Within HSEsol, Ti2Au3 (C2/m) is found to have a magnetic moment per atom of 0.52 μ_B/atom.

Within revTPSS, HfFe5 (Cmmm) is found to have a magnetic moment per atom of 1.72 μ_B/atom.